Computed values

Formula; Case; Functional; Remark; Result
amorphous HfO2 with 6.7 OH per nm²; "reaction [C7H8N]* + HfCl4 → Cl* + [C7H8N]HfCl3 at a full inhibitor layer of p-toluidine (bound by toluidine + OH* → C7H8N* + H2O; 4.2 per nm²), 1.19 nm² cell, gas at 10 Pa"; transition-state theory on r²SCAN+rVV10; "not checked against measurements; an unconfirmed saddle; one patch of a glass that a learned potential made; with estimated vibrations"; "Arrhenius activation energy of the reaction from the adsorbed state (250 °C) 1.16 eV; log10 of the prefactor of the reaction from the adsorbed state in s⁻¹ (250 °C) 11.1; log10 of the rate constant of the reaction from the adsorbed state in s⁻¹ (250 °C) -0.1; log10 of the reverse rate constant in s⁻¹ (250 °C) 3.3; log10 of the reaction probability per collision (250 °C) -13.9"
bare Ru(0001) slab; "triethylaluminium adsorbed on a full inhibitor layer of butanethiol (bound by BuSH → C4H9S* + ½ H2; 5.7 per nm²), surface cell area 1.57 nm²"; r²SCAN+rVV10; -; "shortest distance from the molecule's Al to an inhibitor's H 2.36 Å; height of the precursor's Al above the undisturbed layer's top heavy atom 2.7 Å; net Bader charge of the adsorbed molecule 0.00 e"
wz-CoO(0001) with 5.7 bridging OH nm⁻², as a model of the native oxide on cobalt; "reaction Ru(tmm)(CO)3 → Ru(tmm)(CO)2* + CO (Ru(tmm)(CO)3 = tricarbonyl(trimethylenemethane)ruthenium) at a full inhibitor layer of 3-hexyne (bound by hexyne + H* → C6H11*; 2.8 per nm²), less one molecule per cell,, surface cell area 1.40 nm²"; r²SCAN+rVV10; an unconfirmed saddle; "reacting Ru-O distance at the transition state 2.39 Å; reacting Ru-C distance at the transition state 2.71 Å"
bare Cu(111); "reaction [CHO2]* + Ru(tmm)(CO)3 → [CHO2]Ru(tmm)(CO)2* + CO (Ru(tmm)(CO)3 = tricarbonyl(trimethylenemethane)ruthenium) at a full inhibitor layer of HCOOH (bound by HCOOH → CHO2* + ½ H2; 6.7 per nm²), 1.48 nm² cell, gas at 10 Pa"; transition-state theory on rev-vdW-DF2//r²SCAN+rVV10; "not checked against measurements; an unconfirmed saddle; with estimated vibrations"; "log10 of the net rate per site in s⁻¹, ignoring competing reactions (150 °C) -16.9; log10 of the net rate per site in s⁻¹, ignoring competing reactions (250 °C) -13.9; log10 of the net rate per site in s⁻¹, ignoring competing reactions (350 °C) -11.8"
bare TiN(100); "reaction RuO4 → RuO3* + O* at a full inhibitor layer of butyltrihydroxysilane (bound by Si(nBu)(OH)3 → SiC4H11O3* + ½ H2; 5.6 per nm²), 1.78 nm² cell"; rev-vdW-DF2//r²SCAN+rVV10; "not checked against measurements; from a constrained structure, not a true saddle"; "transition-state energy (relative to the separated reactants) 3.21 eV; activation barrier (from the adsorbed state) 3.70 eV; shift of the transition-state energy by the inhibitor (inhibited less uninhibited surface, each at its best site) 8.83 eV"
bare W(110) slab; "reaction C11H26NSi* + H2O → C11H27NOSi + H* at a full inhibitor layer of (dimethylamino)dimethyl(octyl)silane (bound by SiMe2(nOct)(NMe2) → SiC11H26N* + CH3*; 1.3 per nm²), surface cell area 1.48 nm²"; r²SCAN+rVV10; "this method missed its lab check on layers' densities and losses; the reference surface relaxed to a lower form"; "reaction energy (from the separated reactants to the adsorbed products) -1.05 eV; reaction energy (from the separated reactants to the separated products) 1.11 eV; desorption energy of the gaseous product 2.16 eV"
TiN(111) having a complete layer of O at the next N positions with H on one O in three, as against amorphous SiO2 with 4.1 OH/nm²; initial uptake of tetraisopropoxohafnium with no inhibitor, precursor pressure at the surface 10 Pa; transition-state theory on optB88-vdW//r²SCAN+rVV10 (no better than guessing on published processes); "r2SCAN+rVV10 missed its lab check on sticking probabilities; first steps on ideal surfaces, not a film's selectivity; one patch of a glass that a learned potential made; the slab has a lower form; this approach missed its lab check on selectivity; uptake on oxidised TiN may be too high"; "log10 of the uptake rate on oxidised TiN over that on SiO2 (150 °C) 0.0; log10 of the uptake rate on oxidised TiN over that on SiO2 (250 °C) 0.0; log10 of the uptake rate on oxidised TiN over that on SiO2 (350 °C) 0.0"
amorphous Al2O3 with 7.2 OH per nm²; bis(acetylacetonato)dioxomolybdenum adsorbed, 2.22 nm² cell; optB88-vdW//r²SCAN+rVV10; "not checked against measurements; includes a surface proton's move; one patch of a glass that a learned potential made; the slab has a lower form"; molecular adsorption energy (negative if bound) -2.26 eV
hydroxylated hexagonal La2O3(0001), with 10.0 OH per nm²; "reaction HfCl4 → HfCl3* + Cl* at a full inhibitor layer of butanethiol (bound by BuSH + OH* → C4H9S* + H2O; 5.8 per nm²), less one molecule per cell,, 1.20 nm² cell, gas at 10 Pa"; transition-state theory on r²SCAN+rVV10; "not checked against measurements; from a constrained structure, not a true saddle; other bonds change too; the inhibitors move aside, over an unknown barrier; the slab has a lower form; the surface has many forms, and lower ones may exist; the top may be a constrained point on the way into the layer; with estimated vibrations"; "log10 of the prefactor of the reaction from the adsorbed state in s⁻¹ (250 °C) 10.0; log10 of the rate constant of the reaction from the adsorbed state in s⁻¹ (250 °C) 6.7"
disordered RuO2 layer on Ru(0001), with 3.8 OH per nm² (a model of ruthenium's native oxide); "reaction hexyne → C6H9* + H* (by C-H scission; hexyne = 3-hexyne), 1.57 nm² cell"; r²SCAN+rVV10; one patch of a glass that a learned potential made; length of the new H-O bond in the product 0.98 Å
a-Si2N2O surface with 1.7 NH2 nm⁻², 3.4 OH nm⁻² and 3.4 NH nm⁻²; reaction O-H* + Mo(PhEt)2 → O-Mo(PhEt)(PhEt·H)* (Mo(PhEt)2 = bis(ethylbenzene)molybdenum), 1.18 nm² surface unit cell, gas-phase pressure of 10 Pa; transition-state theory on r²SCAN+rVV10; "this method missed its lab check on sticking probabilities; a higher saddle may lie on the way; a lower path may exist; an unconfirmed saddle; from a constrained structure, not a true saddle; its edge-sharing tetrahedra may be unusually reactive; one patch of a glass that a learned potential made; the slab has a lower form"; "Arrhenius activation energy of the reaction from the adsorbed state (250 °C) 1.32 eV; log10 of the prefactor of the reaction from the adsorbed state in s⁻¹ (250 °C) 11.9; log10 of the rate constant of the reaction from the adsorbed state in s⁻¹ (250 °C) -0.8; log10 of the reverse rate constant in s⁻¹ (250 °C) 7.5; log10 of the forward rate per site in s⁻¹, ignoring the reverse reaction (250 °C) -6.6"
hydroxylated α-cristobalite SiO2(101) (4.9 single silanols/nm²); bis(cyclopentadienyl)ruthenium adsorbed, surface cell area 1.63 nm²; r²SCAN+rVV10; not checked against measurements; molecular adsorption energy (negative if bound) -0.84 eV
Mo(110) with a (2×1) array of threefold-coordinated O adatoms at a coverage of 0.5 ML; "HfCl4 adsorbed on a full inhibitor layer of aniline (bound by aniline → C6H6N* + ½ H2; 3.9 per nm²), less one molecule per cell,, surface cell area 1.82 nm²"; transition-state theory on optB88-vdW//r²SCAN+rVV10; "not checked against measurements; it binds more strongly between the inhibitors; rates may be too high at low temperature; with estimated vibrations"; "Arrhenius activation energy of molecular desorption (250 °C) 0.66 eV; log10 of the rate constant of molecular desorption in s⁻¹ (150 °C) 8.6; log10 of the rate constant of molecular desorption in s⁻¹ (250 °C) 10.1; log10 of the rate constant of molecular desorption in s⁻¹ (350 °C) 11.1"
bare Ge(100)-p(2x2) slab with buckled dimers compared with an amorphous SiO2 slab terminated by 4.1 OH per nm²; initial uptake of (tert-butyl)phosphine with no inhibitor, precursor pressure at the surface 10 Pa; transition-state theory on HSE06-D3(BJ)//r²SCAN+rVV10 (no better than guessing on published processes); "r2SCAN+rVV10 missed its lab check on sticking probabilities; first steps on ideal surfaces, not a film's selectivity; one patch of a glass that a learned potential made; the limits are for a further step that takes 1 s or no time; the slab has a lower form; this approach missed its lab check on selectivity; uptake on SiO2 may be too low; uptake on bare Ge may be too low"; "lower limit of log10 of the uptake rate on bare Ge over that on SiO2 (400 °C) 14.1; lower limit of log10 of the uptake rate on bare Ge over that on SiO2 (500 °C) 10.7; lower limit of log10 of the uptake rate on bare Ge over that on SiO2 (600 °C) 8.1; upper limit of log10 of the uptake rate on bare Ge over that on SiO2 (400 °C) 20.3; upper limit of log10 of the uptake rate on bare Ge over that on SiO2 (500 °C) 18.1; upper limit of log10 of the uptake rate on bare Ge over that on SiO2 (600 °C) 16.2"
bare cubic TaN(100), distorted; "reaction Ru(C6H6)(chd) → C12H13Ru* + H* (by C-H scission, on the surface's metal atoms; Ru(C6H6)(chd) = (benzene)(1,3-cyclohexadiene)ruthenium), 1.54 nm² cell, gas at 10 Pa"; transition-state theory on rev-vdW-DF2//r²SCAN+rVV10; "this method missed its lab check on sticking probabilities; a higher saddle may lie on the way; a lower path may exist; a structure isn't fully relaxed; its electronic state is in doubt; the ideal slab's distortion is peculiar to this cell"; "log10 of the reverse rate constant in s⁻¹ (250 °C) 7.2; log10 of the reaction probability per collision (250 °C) 0.0"
amorphous MoO3 with an OH density of 4.1 nm⁻², as a model of native Mo oxide; "tricarbonyl(trimethylenemethane)ruthenium adsorbed on a full inhibitor layer of ethanol (bound by EtOH + OH* → C2H5O* + H2O; 3.4 per nm²), less one molecule per cell,, surface cell area 1.46 nm²"; transition-state theory on HSE06-D3(BJ)//r²SCAN+rVV10; "not checked against measurements; one patch of a glass that a learned potential made; with estimated vibrations"; "Arrhenius activation energy of molecular desorption (250 °C) 0.68 eV; log10 of the rate constant of molecular desorption in s⁻¹ (150 °C) 9.5; log10 of the rate constant of molecular desorption in s⁻¹ (250 °C) 11.0; log10 of the rate constant of molecular desorption in s⁻¹ (350 °C) 12.1"
Si0.5Ge0.5(100)-p(2×2) (bare surface, buckled dimers); reaction Si3H8 → Si2H5* + SiH3*, 1.22 nm² surface unit cell, gas-phase pressure of 10 Pa; transition-state theory on r²SCAN+rVV10; "this method missed its lab check on sticking probabilities; a lower path may exist; one random arrangement of the alloy; with estimated vibrations"; "log10 of the net rate per site in s⁻¹, ignoring competing reactions (150 °C) 1.6; log10 of the net rate per site in s⁻¹, ignoring competing reactions (250 °C) 1.1; log10 of the net rate per site in s⁻¹, ignoring competing reactions (350 °C) 0.7; log10 of the net rate per site in s⁻¹, ignoring competing reactions (450 °C) 0.5"